Simulation summary

Compound & System & Method & N↑ − N↓ summed over all Fe atoms [electrons] & N↑ − N↓ summed over all Ga atoms [electrons] & N↑ − N↓ summed over all Mg atoms [electrons] & N↑ − N↓ summed over all O atoms [electrons] \\
\hline
monoclinic Ga2O3 & iron on the gallium site adjacent to magnesium on the gallium site (FeGa–MgGa), charge 0, spin 2, on the Ga site with 6 O at a mean 2.00 Å and the Ga site with 6 O at a mean 2.00 Å, about C1 symmetry & r²SCAN on HSE06 geometries & 3.43 & 0.04 & 0.00 & 0.52 \\